Computed values

formula	symmetry	system	method	remark	result	experimental value
ZnCd2Al2Te6 (zinc cadmium aluminum telluride)	P1	-	PBEsol	-	computed lowest direct band-gap energy E_dir 1.385 eV	-
S	Cmme	pressure: 2 GPa	HSE06+D3	-	computed lowest direct band-gap energy E_dir 1.527 eV	-
TiSiO4	Pmc21	-	SCAN	-	computed lowest direct band-gap energy E_dir 2.682 eV	-
Ba2AlNbO6 (barium aluminum niobium oxide)	Fm-3m	-	r2SCAN	-	computed lowest direct band-gap energy E_dir 3.479 eV	-
HfTiO6 (hafnium titanium oxide)	Pm	-	LDA	-	computed lowest direct band-gap energy E_dir 2.147 eV	-
CsAcF4 (cesium actinium fluoride)	P4/mmm	+3% strain applied along the [001] axis	HSE06	-	computed lowest direct band-gap energy E_dir 8.083 eV	-
Pb5CdS5Se	P3m1	+1% uniaxial strain along [0001]	TPSS	-	computed lowest direct band-gap energy E_dir 0.586 eV	-
Mg2CdZnO4	P-4m2	-	HSE06	-	computed lowest direct band-gap energy E_dir 2.920 eV; directional harmonic mean hole mass ⟨1/mh*⟩⁻¹ 0.929 m_0	-
PbCdSTe	R3m	-	evGW0@PBEsol	-	computed lowest direct band-gap energy E_dir 1.897 eV	-
Zr2Te3SeCl4	Cm	+3% [100]/[010] shear strain	HSE06	-	computed lowest direct band-gap energy E_dir 1.779 eV; E_strain 2.116 meV per atom; shear component of the stress tensor 0.675 GPa	-
NaAg4Br5	I4/mmm	+1.6% biaxial strain in the (001) plane	MGGAC	-	computed lowest direct band-gap energy E_dir 3.112 eV	-
MnSTe	F-43m	keeping the ReSTe lattice	HSE06	-	computed lowest direct band-gap energy E_dir 0.391 eV	-
RbAlPH	P63mc	-	HSE06	-	computed lowest direct band-gap energy E_dir 3.479 eV	-
PbNb2O6 (lead niobium oxide)	C2/m	-3% (001) biaxial strain	HSE06	-	computed lowest direct band-gap energy E_dir 4.348 eV; E_strain 16.93 meV per atom; ⟨σ∥⟩ (tension positive) -6.062 GPa	-
YSc5AlN7 (yttrium scandium aluminum nitride)	R3m	-1% strain applied along the [1-100] axis	BEEF-vdW	doubtful: the gap is so narrow that the bands may be crossed or inverted	computed lowest direct band-gap energy E_dir 1.002 eV	-
Y4Se3STe2	C2	-	HISS	-	computed lowest direct band-gap energy E_dir 2.861 eV	-
Li6NCl3	P-3m1	-	PBEsol+D3	-	computed lowest direct band-gap energy E_dir 2.084 eV	-
Cu2ZnSiS4	Pc	-1.2% biaxial strain in the (100) plane	r2SCAN	-	computed lowest direct band-gap energy E_dir 2.179 eV	unstrained Cu2ZnSiS4 (wurtz-stannite, Pmn21): smallest direct gap 3.32 eV (300 K)
AgCuGa2Se4 (silver copper gallium selenide)	I-4	pressure: 6 GPa	HISS	-	computed lowest direct band-gap energy E_dir 2.179 eV	-
GaAlB2P4	Pm	-2.4% biaxial strain in the (100) plane, other dimensions held	LDA	doubtful: the gap is so narrow that the bands may be crossed or inverted	computed lowest direct band-gap energy E_dir 0.239 eV	-
W3MoS4O4	Pm	ε = -3% along [100], all other strain components zero	HISS	-	computed lowest direct band-gap energy E_dir 2.134 eV	-
Cu2Hg2Sc2TeS5	P1	-	vdW-DF-cx	-	computed lowest direct band-gap energy E_dir 0.797 eV	-
beta-WO3	Pbcn	-	BEEF-vdW	-	computed lowest direct band-gap energy E_dir 1.680 eV	WO3 (P21/c): smallest direct gap 3.5 eV (direct optical gap, photoelectrochemical)
Ba3Y2S6 (barium yttrium sulfide)	I4/mmm	-	HSE06	-	computed lowest direct band-gap energy E_dir 2.570 eV	-